Computed values

| Formula | Space group | System | Theory | Remark | Result |
|---|---|---|---|---|---|
| YCu4 | I4/mmm | - | PET-OMAD-S (machine-learned potential) | - | V/N 14.9 Å3/atom |
| LiSeAsS | Cm | Ge atom occupying an As lattice site, 1 in 8 | GGA-PBEsol | doubtful: the cell's symmetry or starting geometry may have kept it from a lower structure | substitution energy -0.07 eV |
| NbSr4Sb3O14 | Cm | - | GGA-PBEsol | - | formation energy -2.37 eV atom⁻¹ |
| HfCu4Al | F-43m | - | HSE | - | density of electronic states g(E) within roughly 0.4 eV on either side of the Fermi level 0.351 states/eV per atom |
| Hf3SiO8 | P-43m | Sb atom occupying a Si lattice site, 1 in 4 | r²SCAN | - | total spin moment per cell 1 μB; maximum site-projected spin moment 0.204 μB |
| SbAsTe3 | Pnma | Bi atom occupying a Te lattice site (next to 1 As and 2 Sb), 1 in 24 | r2SCAN+D3(BJ) | - | lattice parameter a 10.21 Å; b lattice parameter 4.132 Å; cell length c 14.85 Å; mean dopant-site bond length (CN = 3) 2.948 Å; volume change per atom -0.477 % |
| ordered Ge0.5Si0.5O2 | P-42_1m | (001) surface, 11.2 Å film | GGA-PBEsol | - | theoretical energy gap 1.04 eV |
| SnGe13 | P1 | - | GGA-PBEsol | - | density of electronic states g(E) within roughly 0.4 eV on either side of the Fermi level 0.053 states/eV per atom |